compound	space group	case	functional	remark	result
Mn₂Fe₉Co	P6̄m2	-4.5% [0001] uniaxial strain, lateral dimensions fixed	DFT-PBEsol	doubtful	strain energy 45.71 meV atom⁻¹; uniaxial tensile stress (negative in compression) -34.48 GPa
Fe₁₄CoCd	Cmmm	-	DFT-r2SCAN	-	net magnetic moment μ 2.4 μB per atom
RbMgIrCl₆	P312	-	DFT-PBEsol	-	second-order elastic constant C33 24.24 GPa; second-order elastic constant C44 7.27 GPa; median energy of optical excitations 8.684 eV; polycrystalline Poisson's ratio ν (Hill average) 0.306; vL (polycrystal) 3.074 km/s; isotropic aggregate VS 1.625 km/s
L12 PuAl₃	-	-	HISS	not the ground state	DOS within ~0.2 eV of EF 0.857 states/eV per atom; DOS spin polarization near EF 61.02 %; maximum local spin moment 4.622 Bohr magnetons